{"compound": "TiSnS4", "space_group": "Imma", "system": "(110) surface, 7.6 Å film", "method": "PBEsol", "E_surf [J/m²]": 0.4}